At the RPBE on r²SCAN geometries level, Zr diffusing by the vacancy mechanism in MoN (No. 62) (on Mo's site, paired with a vacancy of Mo, axes b < c < a) (remark: not checked against measurements; the perfect host can distort, which makes this less sure; a structure wasn't relaxed in its final electronic state; activation energies built on it missed their lab check) shows a migration barrier Em (∥ [010]) of 3.10 eV, an in-plane (100) migration barrier, upper bound of 3.14 eV, an upper limit on the migration energy for diffusion in all three dimensions of 3.14 eV and a highest saddle-point energy for solute jumps, relative to the most stable solute–vacancy pair of 2.49 eV.
At the r²SCAN+rVV10//rev-vdW-DF2 level, the reaction Ru(CH2CHCHCH2)(PhEt)(g) + 9 H2(g) → Ru(s) + 7/2 C2H4(g) + 5 CH4(g) (PhEt: ethylbenzene) (remark: this method missed its lab check, putting depositions too far uphill) shows a ΔE_elec of reaction of -5.45 eV, a Gibbs free energy of reaction at 200 °C and 1 bar partial pressure of each gas of -4.27 eV, a Gibbs free energy of reaction at 300 °C and 1 bar partial pressure of each gas of -4.28 eV and a Gibbs free energy of reaction at 400 °C and 1 bar partial pressure of each gas of -4.25 eV.
According to LAK + defect scattering theory, one added atom of aluminum in RuAl (No. 221) (having taken the site of one Ru, which it pushed off) (remark: not checked against measurements; may not be converged with the cell's size; less reliable, as a host atom has left its site; may depend on the cell's size) has a specific residual resistivity (dilute limit) of 22.1 μΩ cm per at.%.
At the optB88-vdW//rev-vdW-DF2 level, SiHI₂ adsorbed on Si-terminated CoSi₂(111) precovered with 3.4 (EtCp) per nm² (1.49 nm² cell) (remark: the same calculation in rev-vdW-DF2 missed its lab check on clean surfaces; the layer has a lower arrangement that the search missed) shows an E_f [HI(g)/SiH₄(g)/H₂(g) reference] of -1.99 eV.